Calculated properties

C in place of one Ir atom 4.4 Å below the Ir(111) surface, C relaxes off the site
functional: rev-vdW-DF2
height of C above the clean surface's top atoms: -3.36 Å
displacement of C from the lattice site: 1.81 Å
distance from C to the nearest Ir: 2.01 Å
Bader charge of C: -0.50 e
largest displacement of a host atom: 0.10 Å

subsurface interstitial C under the Ru/Si-terminated CsCl-type RuSi(110) surface, 1.4 C atoms/nm², most stable site up to 2.15 Å deep
functional: rev-vdW-DF2
height of C above the clean surface's top atoms: -1.08 Å
distance from C to the nearest Si: 1.83 Å
distance from C to the nearest Ru: 2.11 Å
Bader charge of C: -1.74 e

C_Ti defect at a depth of 4.2 Å in Si-terminated C49-TiSi₂(021), axes a < c < b, C relaxes off the site
functional: rev-vdW-DF2
remark: the real surface would probably be partly covered by its own adatoms
height of C above the clean surface's top atoms: -2.75 Å
displacement of C from the lattice site: 1.72 Å
distance from C to the nearest Si: 1.85 Å
distance from C to the nearest Ti: 2.07 Å
Bader charge of C: -2.28 e
largest displacement of a host atom: 0.24 Å

MnP-type RhSi(011) slab in which one Rh atom 0.8 Å below the Si-terminated surface is replaced by C, C relaxes to an off-site position, axes chosen so that b < a < c
functional: rev-vdW-DF2
height of C above the clean surface's top atoms: 0.01 Å
displacement of C from the lattice site: 1.68 Å
distance from C to the nearest Si: 1.83 Å
distance from C to the nearest Rh: 1.98 Å
Bader charge of C: -1.57 e
largest displacement of a host atom: 0.29 Å

substitutional C at the Ti site 0.2 Å below the Si/Ti-terminated Ti₅Si₃(0001) surface, off-site relaxation of C
functional: rev-vdW-DF2
height of C above the clean surface's top atoms: -1.41 Å
displacement of C from the lattice site: 2.26 Å
distance from C to the nearest Ti: 2.05 Å
Bader charge of C: -1.65 e
largest displacement of a host atom: 0.39 Å

C_ad on the (110) face of W, lowest-energy site at a coverage of 1.8 C/nm²
functional: rev-vdW-DF2
height of C above the clean surface's top atoms: 1.13 Å
distance from C to the nearest W: 2.00 Å
Bader charge of C: -1.17 e

C in place of one Ni atom 1.7 Å below the Ni/Si-terminated NiSi(111) surface, axes b < a < c, C relaxes off the site
functional: rev-vdW-DF2
height of C above the clean surface's top atoms: 0.31 Å
displacement of C from the lattice site: 2.07 Å
distance from C to the nearest Si: 1.80 Å
Bader charge of C: -2.26 e
largest displacement of a host atom: 0.60 Å

interstitial carbon just below the silicon-terminated (011) surface of PtSi, axes b < a < c, 1.3 C atoms/nm², most stable site up to 2.37 Å deep
functional: rev-vdW-DF2
remark: a host atom moved far off its site
height of C above the clean surface's top atoms: -1.12 Å
distance from C to the nearest Si: 1.85 Å
distance from C to the nearest Pt: 2.04 Å
Bader charge of C: -1.53 e

one C-for-Si substitution 5.3 Å deep in ZrSi₂(021) with Si termination, axes c < a < b
functional: rev-vdW-DF2
height of C above the clean surface's top atoms: -5.30 Å
displacement of C from the lattice site: 0.50 Å
distance from C to the nearest Si: 2.04 Å
distance from C to the nearest Zr: 2.48 Å
Bader charge of C: -1.63 e
largest displacement of a host atom: 0.25 Å

C in place of one Nb atom 3.3 Å below the Si-terminated NbSi2(10-12) surface, C relaxes off the site
functional: rev-vdW-DF2
remark: a host atom moved far off its site
height of C above the clean surface's top atoms: -3.29 Å
displacement of C from the lattice site: 1.26 Å
distance from C to the nearest Si: 1.90 Å
Bader charge of C: -2.19 e
largest displacement of a host atom: 1.34 Å

C_Co defect 0.7 Å beneath the Si-terminated (111) surface of CoSi₂
functional: rev-vdW-DF2
height of C above the clean surface's top atoms: -0.84 Å
displacement of C from the lattice site: 0.47 Å
distance from C to the nearest Si: 1.98 Å
Bader charge of C: -2.13 e
largest displacement of a host atom: 0.31 Å

subsurface interstitial C under the Al/Sc-terminated Al3Sc(111) surface, 1.1 C atoms/nm², most stable site 2.15 to 4.3 Å deep
functional: rev-vdW-DF2
remark: run without spin, though it may be magnetic
height of C above the clean surface's top atoms: -3.70 Å
distance from C to the nearest Al: 2.04 Å
distance from C to the nearest Sc: 2.16 Å
Bader charge of C: -2.97 e